Computed values

We ran DFT-PBEsol on InCuO3 (No. 160) and found that its density of states within about 0.2 eV of the Fermi energy is 0.375 states/eV per atom.

We ran DFT (r2SCAN) on carborundum (No. 6) and found that its density of states within about 0.2 eV of the Fermi energy is 0.174 states/eV per atom.